Calculated properties

Calculations on a free-standing 2D crystal of indium(I) iodide (InI) (+0.8% biaxial strain in its plane) with DFT-PBEsol yield an ionization potential of 4.76 eV.
Calculations on B2 TiCo [Pm-3m] with r2SCAN+rVV10 yield a net magnetization of 0.45 Bohr magnetons per atom.
With MACE-MPA-0 (machine-learned potential), we obtain for Al$_{3}$Ga$_{3}$In$_{2}$N$_{8}$ [Pm] a compression modulus of 158 GPa.
With DFT-PBE, we obtain for InFe$_{2}$Lu$_{2}$ [P4/mbm] a net magnetization of 0.63 Bohr magnetons per atom.
With PET-OMat-S (machine-learned potential), we obtain for Nb4V2C3N3 [P3m1] a compression modulus of 269 GPa.
With DFT-PBE, we obtain for CsPd2F5 [Imma] a density of states within about 0.4 eV of the Fermi energy of 0.553 states/eV per atom.
Calculations on Ge$_{7}$C [C2/m] (+2.25% biaxial strain in the (001) plane) with DFT-PBEsol yield a density of states within about 0.4 eV of the Fermi energy of 0.137 states/eV per atom and a direction-averaged in-plane stress σ$_{ip}$ (positive for tension) of 3.584 GPa.
When AlP (phase not stated) is measured, the band gap is 2.5 eV (indirect, at low temperature). Calculations on 2H-aluminum phosphide with DFT-PBEsol yield a theoretical bandgap energy of 1.82 eV.